First-principles data

Cu-Fe-Bi compound CuFeBi in P4/nmm by DFT (LDA) → density of states within about 0.2 eV of the Fermi level 0.406 states/eV per atom, spin polarisation near the Fermi level -8.92 %, largest spin moment on one atom 2.471 μB
Sc-Pd-Pt-Ga compound Sc4PdPt2Ga in R-3m by HISS → density of states within about 0.2 eV of the Fermi level 0.455 states/eV per atom
Fe-Rh-In compound FeRh4In5 in P4/mmm, with the lattice vectors of FeCo4In5 by DFT (PBEsol) → density of states within about 0.2 eV of the Fermi level 0.491 states/eV per atom, largest spin moment on one atom 0.153 μB
Pt-Co-Rh compound Pt2Co3Rh in Pmm2 by DFT (r2SCAN) (remark: doubtful: two programs disagree under PBEsol) → density of states within about 0.2 eV of the Fermi level 0.791 states/eV per atom, spin polarisation near the Fermi level -58.17 %
Cu-Sn compound Cu7Sn3 in C2/m, -1.5% strain applied along the [001] axis by vdW-DF2 → density of states within about 0.2 eV of the Fermi level 0.311 states/eV per atom
Mg-Sn compound Mg7Sn in Fm-3m, under biaxial strain of +3% in the (001) plane, other dimensions fixed by DFT (r2SCAN) → density of states within about 0.2 eV of the Fermi level 0.376 states/eV per atom, energy relative to the unstrained cell 11.79 meV/atom, mean in-plane stress, positive in tension 2.553 GPa
strontium nickel phosphide (SrNi2P2) in I4/mmm by DFT (r2SCAN) → density of states within about 0.2 eV of the Fermi level 0.595 states/eV per atom
scandium titanium bismuth antimonide (Sc2Ti2BiSb) in I4mm by DFT (LDA) → density of states within about 0.2 eV of the Fermi level 1.110 states/eV per atom
Mg3Y2Co2 in Cmmm, +1.2% shear strain between [100] and [010] by DFT (PBEsol) → density of states within about 0.2 eV of the Fermi level 0.739 states/eV per atom, energy relative to the unstrained cell 0.324 meV/atom, shear stress 0.408 GPa
Ti3VWN5 in R3m by DFT (r2SCAN) → density of states within about 0.2 eV of the Fermi level 0.492 states/eV per atom
ordered TiP0.5Sb0.5 in P63/mmc, +1% strain applied along the [11-20] axis by optB88-vdW → density of states within about 0.2 eV of the Fermi level 0.407 states/eV per atom, energy relative to the unstrained cell 0.802 meV/atom, uniaxial stress, positive in tension 1.321 GPa
Cr-Zn-Co-Ni compound Cr2Zn2CoNi in Amm2 by WC → density of states within about 0.2 eV of the Fermi level 0.510 states/eV per atom
RhNiAl in P3m1 by DFT (PBEsol) → density of states within about 0.2 eV of the Fermi level 1.172 states/eV per atom, spin polarisation near the Fermi level -7.41 %, largest spin moment on one atom 0.308 μB, shear modulus (Hill average) 91.04 GPa, Young's modulus (Hill average) 233.6 GPa, elastic constant C11 303.1 GPa
Mn-Fe-Al compound Mn3FeAl4 in P4/mmm by TASK → density of states within about 0.2 eV of the Fermi level 0.644 states/eV per atom, spin polarisation near the Fermi level -57.12 %, largest spin moment on one atom 3.316 μB
Sc-Pt-Zn compound Sc4Pt3Zn in P4/mmm, +1.6% (001) biaxial strain by SG4 → density of states within about 0.2 eV of the Fermi level 0.558 states/eV per atom, mean in-plane stress, positive in tension 2.707 GPa
LuRu2GeSi in I4mm, with the lattice vectors of LaRu2GeSi by DFT (r2SCAN) → density of states within about 0.2 eV of the Fermi level 0.494 states/eV per atom
scandium trihydride (ScH3) in R-3c, at p = 10 GPa by AM05 → density of states within about 0.2 eV of the Fermi level 0.089 states/eV per atom
lead phosphide (PbP) in P-3m1 by rev-vdW-DF2 → density of states within about 0.2 eV of the Fermi level 0.597 states/eV per atom, mean Fermi velocity 7.400 10⁵ m/s
Ba2Ca2ZnCu in Amm2 by hybrid DFT (HSE06) → density of states within about 0.2 eV of the Fermi level 0.730 states/eV per atom
Gd2B3C2 in Cmmm, +0.75% strain applied along the [001] axis by HSEsol → density of states within about 0.2 eV of the Fermi level 0.220 states/eV per atom, spin polarisation near the Fermi level 11.19 %, largest spin moment on one atom 7.059 μB
Ba-Ag compound BaAg5 in P6/mmm by DFT (LDA) → density of states within about 0.2 eV of the Fermi level 0.512 states/eV per atom
B1 scandium monoselenide, under biaxial strain of -4.5% in the (111) plane, other dimensions fixed by WC → density of states within about 0.2 eV of the Fermi level 0.515 states/eV per atom, mean Fermi velocity 7.203 10⁵ m/s, energy relative to the unstrained cell 55.75 meV/atom, mean in-plane stress, positive in tension -10.97 GPa
Na2CuSbS4 in Amm2 by vdW-DF2 → density of states within about 0.2 eV of the Fermi level 0.694 states/eV per atom
Sc-Pt-Ga compound ScPt2Ga7 in I4/mmm, -1.2% (110) biaxial strain by DFT (r2SCAN) → density of states within about 0.2 eV of the Fermi level 0.258 states/eV per atom, mean in-plane stress, positive in tension -1.800 GPa